Simulation summary

| crystal | space group | system | theory | remark | ΔE_sub [eV] |
|---|---|---|---|---|---|
| MgHgS2 | P1 | Cd substituting for Mg (site 1 of 2), 1 in 8 | DFT-PBEsol | - | 1.6 |
| tetragonal Ge2 Mg1 Pd1 Sr1 | No. 119 | Ag_{Pd}, 1 in 5 | WC | doubtful: it includes the strain energy of another functional's geometry | 0.6 |
| La2Rh4ZnGa3 | P-4m2 | Al substituting for Zn, 1 in 4 | r²SCAN+rVV10 | - | -0.7 |
| La2PtPd3Al4 | P-4m2 | Ni substituting for Al (site 2 of 3), 1 in 16 | PET-OMat-S (machine-learned potential) | - | 1.1 |